First-principles data

| compound | space group | system | functional | remark | net spin magnetisation per cell [Bohr magnetons] | maximum local spin moment [Bohr magnetons] |
|---|---|---|---|---|---|---|
| LiH3N3C3O3Cl | R3m, #160 | sulfur substituting for chlorine, 1 of 4 replaced | r2SCAN+D3(BJ) | doubtful: it relaxed to a cell whose proportions differ from the given one's by over 8% | 1 | 0.513 |
| Sc5In3N8 | P4mm, #99 | lead substituting for indium (site 2 of 3), doped with 16.7% lead | LDA | doubtful | 0.000 | 0.000 |